We ran HSE on the neutral point defect $\mathrm{V_{Zn}}$ (site 1 of 3) in tetragonal Ca$_{2}$MgZn$_{4}$Al$_{3}$ (P-4m2) (30-atom supercell, referenced to the pure elements) (remark: doubtful: it includes the strain energy of another functional's geometry) and found that its energy of formation is 0.8 eV. We ran r²SCAN on the neutral point defect $\mathrm{V_{Na}}$ (site 2 of 2) in monoclinic Na$_{2}$LaYSe$_{4}$ (P2/m) (32-atom supercell, referenced to the pure elements) and found that its energy of formation is 3.7 eV.